Simulation summary

Compound, Case, Theory, Remark, ¹³C Fermi contact term a [MHz], b(¹³C) (where A∥ = a + 2b) [MHz], Site spin magnetisation (Voronoi-cell integration) [electrons], s-projected spin magnetization within the atom's PAW sphere [electrons], p-orbital spin population in the atom's PAW sphere [electrons]
4H-silicon carbide, "fluorine in an interstitial position next to fluorine in an interstitial position, 4H polytype, charge -1, spin 1/2, about Cs symmetry, nucleus: C with 4 Si at 1.85 to 1.89 Å, 2.65 Å from the atom with the most spin, mean of 2 alike", HSE06 hybrid DFT, this charge is never the stable one, 27.7, 3.63, 0.036, 0.004, 0.017